First-principles data

[DFT-r2SCAN] Zr₄MoGe₃(301) surface (space group I4/mcm, No. 140): surface energy σ = 1.91 J/m²
[DFT-r2SCAN] Zr₁₆Cd₅Ga₅N₈(0001) surface (space group R3m, No. 160): surface energy σ = 0.87 J/m²
[r²SCAN+rVV10] Sr3Ca2As3 (space group P63/mcm), (11-20) surface: surface energy σ = 0.81 J/m²
[DFT-r2SCAN] NaSr₁₅Ir₈Ta₈O₄₈(101) surface (space group P1, No. 1): surface energy σ = 1.58 J/m²
[DFT-r2SCAN] MgGaAlO₄(110) surface (space group Imma, No. 74): surface energy σ = 1.65 J/m²
[DFT-r2SCAN] ScNiP(112) surface (space group Pnma, No. 62), ISPIN = 1: surface energy σ = 1.72 J/m²
[r²SCAN+rVV10] ordered Mg₀.₂Cd₀.₈Te(100) surface (space group I4̄m2, No. 119): surface energy σ = 0.39 J/m²
[DFT-r2SCAN] Zn₃Ge₂Se₄S₃(011) surface (space group C222₁, No. 20): surface energy σ = 0.49 J/m²
[DFT-PBEsol] HfAu(001) surface (space group P4/nmm, No. 129): surface energy σ = 1.59 J/m²
[DFT-r2SCAN] Hf3N2 (space group R3m), (10-11) surface: surface energy σ = 2.06 J/m²
[DFT-r2SCAN] HfCu2As2 (space group P-3m1), (01-12) surface: surface energy σ = 0.64 J/m²
[DFT-r2SCAN] Lu₂ZnSe₄(311) surface (space group Fd3̄m, No. 227): surface energy σ = 0.65 J/m²
[r²SCAN+rVV10] AgCuBeSiTe₄(101) surface (space group I4̄, No. 82): surface energy σ = 0.52 J/m²
[DFT-r2SCAN] LuMg₂SbO₆(011̄2) surface (space group R3̄, No. 148): surface energy σ = 1.52 J/m²
[DFT-r2SCAN] BaNiP(112̄2) surface (space group P6₃/mmc, No. 194), ISPIN = 1: surface energy σ = 0.63 J/m²
[DFT-r2SCAN] Zn₅Ga₁₆Sn₃SbAs₂₃(101̄) surface (space group P1, No. 1): surface energy σ = 0.84 J/m²